DFT results

According to RPBE+D4, diffusion of the Al self-interstitial along the coincidence interface of Al3Sc(111) with two sheets of graphene (3:16 coincidence cell, 30° rotation, graphene strained 1.8% and 1.8%) (remark: the same calculation in r2SCAN missed its lab check; an idealized interface; its dispersion energy is unsure) has a defect segregation energy with respect to bulk Al3Sc (negative = bound) of -2.71 eV.